Simulation summary

RPBE//rev-vdW-DF2 predicts that the elementary step chain-C6* → CCCCC* + C* on TaSi₂(101̄2) (Si termination) (chain-C6: a chain of bare carbon atoms) (remark: not checked against measurements; the surface itself rearranges) has a reaction energy with each species adsorbed separately of 0.92 eV. rev-vdW-DF2//r2SCAN+rVV10 predicts that the reaction [C5H4N]* + MoO2Cl2 → Cl* + [C5H4N]MoO2Cl* at a full inhibitor layer of pyridine (bound by pyridine → C5H4N* + ½ H2; 4.5 per nm²), less one molecule per cell, on clean TiN(100) (A = 1.78 nm² per cell) (remark: not checked against measurements; in the adsorbed product the ligand only bridges to the surface) has a reaction energy to the adsorbed products, relative to the separated reactants of -0.54 eV. RPBE//rev-vdW-DF2 predicts that the decomposition of surface-bound CH₂N to surface-bound HCN and hydrogen adatom on Ru(101̄1) (remark: not checked against measurements) has a reaction energy with each species adsorbed separately of -0.14 eV. r2SCAN+rVV10 gives the etch step Cl2(g) → Cl (on 1 O) + Cl (on 3 Y) (Cl2 breaking its Cl-Cl bond) on clean (111) face of Y₂O₃ in the bixbyite structure (simulation cell of 1.94 nm²) (remark: not checked against measurements) a product energy minus the sum of the isolated reactant energies of -2.41 eV. r2SCAN+rVV10//rev-vdW-DF2 predicts that the dissociation of adsorbed 1,3-cyclohexadiene into adsorbed cyclo[CH₂CHCHCHCHCH] and adsorbed H on Rh(111) (chd: 1,3-cyclohexadiene) (remark: not checked against measurements; the slab's lower magnetic state isn't used) has a reaction energy with each species adsorbed separately of -0.73 eV. optB88-vdW//rev-vdW-DF2 gives the reaction Me-amd* + HI* → HMe-amd* + I* on Ni(111) (HMe-amd: N,N'-dimethylacetamidine, Me-amd: N,N'-dimethylacetamidinate) (remark: not checked against measurements) a reaction energy with each species adsorbed separately of -1.67 eV. optB88-vdW//rev-vdW-DF2 predicts that the elementary step CH₃CHCH* + * → CH₃CCH* + H* on Mo₃Si(110) with Si termination (remark: not checked against measurements) has a reaction energy with each species adsorbed separately of 0.38 eV. RPBE//r2SCAN+rVV10 predicts that the etch step *Hf + *OH + HCl(g) + H2O(g) → *Hf-Cl + H2O(g) + H2O(g) (HCl turning OH into H2O, with H2O as the proton's relay) on hydroxyl-terminated monoclinic-phase HfO₂(001) carrying 7.6 bridging OH groups per nm² (surface area of 1.06 nm² per cell) (remark: not checked against measurements) has a reaction energy ΔE = E(separated products) − E(separated reactants) of -0.06 eV, a reaction energy ΔE = E(separated products) − E(separated reactants), best site found of 0.12 eV and a ΔE from separated reactants to adsorbed products, prior to desorption of -0.68 eV.